First-principles data

According to DFT (LDA), C8H2I4O4 (C2/m) (at 4.5 GPa) has a harmonic mean of the directional hole effective masses of 0.654 m₀. At the DFT-r2SCAN level, orthorhombic YBiO2Se (Cmcm) (+2.4% biaxial (100) strain at constant perpendicular cell length) shows a harmonic mean of the directional hole effective masses of 0.637 m₀, a strain energy of 11.96 meV atom⁻¹ and a ⟨σ∥⟩ (tension positive) of 4.201 GPa. According to DFT-PBEsol, cubic LiNbRhTl (F-43m) has a harmonic mean of the directional hole effective masses of 0.300 m₀, a VRH shear modulus G of 57.46 GPa, a VRH Young's modulus of 152.9 GPa, a stiffness matrix element C11 of 198.2 GPa and a stiffness matrix element C12 of 126.2 GPa. At the rev-vdW-DF2 level, monoclinic C14H4Te12 (P21) shows a harmonic mean of the directional hole effective masses of 0.886 m₀.